Simulation summary

- HfMn2Pt9 [P4/mmm, No. 123], V_{Pt}^{×} (site 2 of 4), simulation box of 24 atoms: PBEsol+DMFT largest lasting moment of a d shell in the paramagnet 4.037 μB, largest instantaneous moment of a d shell 4.128 μB
- Fe8Co2Si [C2/m, No. 12]: PBEsol+DMFT largest lasting moment of a d shell in the paramagnet 2.050 μB, largest instantaneous moment of a d shell 2.458 μB
- Mn3Si [Fm-3m], As substituting for Si, 1 in 8: PBEsol+DMFT (remark: doubtful: the result may owe much to the strain of another method's geometry) largest lasting moment of a d shell in the paramagnet 2.415 μB, largest instantaneous moment of a d shell 2.832 μB
- cubic CaSiO3 perovskite, Co_{Ca}, 25% Co substitution: PBEsol+DMFT largest lasting moment of a d shell in the paramagnet 2.944 μB, largest instantaneous moment of a d shell 2.953 μB
- Mn6Ge2P [P-62m], neutral Ge vacancy, 27-atom cell: PBEsol+DMFT largest lasting moment of a d shell in the paramagnet 3.227 μB, largest instantaneous moment of a d shell 3.446 μB
- CrRh2 [P63/mmc], (10-10) surface, 4.6 Å film: PBEsol+DMFT largest lasting moment of a d shell in the paramagnet 1.584 μB, largest instantaneous moment of a d shell 2.621 μB, mass enhancement of the quasiparticles 1.905
- Ta2Co [I4/mcm, No. 140], W_{Ta}, 1 in every 16 substituted: PBEsol+DMFT largest lasting moment of a d shell in the paramagnet 0.085 μB, largest instantaneous moment of a d shell 1.438 μB
- SbTe [P-3m1], Ti substituting for Sb (site 3 of 3), 1 in 18: PBEsol+DMFT largest lasting moment of a d shell in the paramagnet 0.956 μB, largest instantaneous moment of a d shell 1.819 μB
- Fe4CoNi2 [Fmm2, No. 42]: PBEsol+DMFT largest lasting moment of a d shell in the paramagnet 2.215 μB, largest instantaneous moment of a d shell 2.572 μB
- NbWS3Se [P21/m], sheet, 2 layers: PBEsol+DMFT largest lasting moment of a d shell in the paramagnet 0.137 μB, largest instantaneous moment of a d shell 1.685 μB, mass enhancement of the quasiparticles 1.060
- Mn8N, (111) film, about 8 Å thick: PBEsol+DMFT largest lasting moment of a d shell in the paramagnet 2.994 μB, largest instantaneous moment of a d shell 3.331 μB
- MnAl5 [P-62m], neutral Al vacancy (next to 10 Al and 2 Mn), 36-atom cell: PBEsol+DMFT largest lasting moment of a d shell in the paramagnet 1.261 μB, largest instantaneous moment of a d shell 2.328 μB